First-principles data

1. AuAgSi4P4 [P2/c]: PET-OMat-S (machine-learned potential) Voigt–Reuss–Hill shear modulus 19.77 GPa, Young's modulus (Voigt–Reuss–Hill average) 52.67 GPa, Hill-averaged Poisson ratio 0.332, longitudinal sound velocity v_l (polycrystalline) 4.310 km/s, S-wave velocity of the polycrystalline material 2.161 km/s, Debye temperature from elastic constants 260.6 K
2. La2YBiO4Te2 [Amm2]: SevenNet-l3i5 (machine-learned potential) Voigt–Reuss–Hill shear modulus 22.51 GPa, Young's modulus (Voigt–Reuss–Hill average) 60.13 GPa, Hill-averaged Poisson ratio 0.336, longitudinal sound velocity v_l (polycrystalline) 3.630 km/s, S-wave velocity of the polycrystalline material 1.805 km/s, Debye temperature from elastic constants 216.8 K
3. Ga6Au3Pd [P3m1]: MACE-MPA-0 (machine-learned potential) Voigt–Reuss–Hill shear modulus 9.95 GPa, Young's modulus (Voigt–Reuss–Hill average) 28.50 GPa, elastic constant C11 70.75 GPa, elastic constant C12 65.26 GPa, elastic constant C13 60.44 GPa, elastic constant C33 124.3 GPa
4. Al3Mg [I4/mmm], fixed VAl3 cell: PET-OMat-S (machine-learned potential) Voigt–Reuss–Hill shear modulus 52.52 GPa, Young's modulus (Voigt–Reuss–Hill average) 139.0 GPa, elastic constant C11 202.7 GPa, elastic constant C12 143.4 GPa, elastic constant C13 83.49 GPa, elastic constant C33 175.8 GPa